tungsten mononitride in Pm3̄m, cubic, B interstitial, B₂H₆/H₂ atmosphere at 1 bar per gas, in the absence of compound formation
functional: r²SCAN
remark: not checked against measurements; beyond the dilute limit, so only a formal value
log10 of the solubility in B atoms per host atom (100 °C): 8.6
log10 of the solubility in B atoms per host atom (400 °C): 6.6
log10 of the solubility in B atoms per host atom (800 °C): 5.8